La$_2$Pa$_2$O$_7$ in Fd$\bar{3}$m, No. 227 / r2SCAN meta-GGA / volume 15.6 A^3/atom
NbNi$_7$Pt$_4$ in P$\bar{1}$, No. 2 / r2SCAN meta-GGA / E$_{form}$ -0.19 eV/atom
KCu(HSeO$_3$)$_2$Br in P2/c, No. 13 / r2SCAN meta-GGA / electron band mass 19.00 m₀
BaCr(BO$_3$)$_2$ in P$\bar{1}$, No. 2 / r2SCAN+U / effective density of states in the valence band at 300 K 1.8e+20 per cm³ / E(VB) − E(VB−1) in the spin channel of the valence-band maximum 0.30 eV / absolute energy difference between the majority- and minority-spin VBMs 0.41 eV